hydrogenated amorphous silicon carbonitride (SiCN:H) with 39% H (modelled as Si36N22C28H54), reaction Si-H + H2O → Si-OH + H2 of one molecule with one Si-H bond, at one 1.49 Å bond picked for a low transition state, with the attacked Si bonded to 1 H, 2 N and 1 C, and the leaving H to 1 Si | r2SCAN+rVV10 (remark: not checked against measurements; the glass is a bond-switching model) | pre-reactive complex energy relative to the separated reactants (free molecule and empty glass) -0.42 eV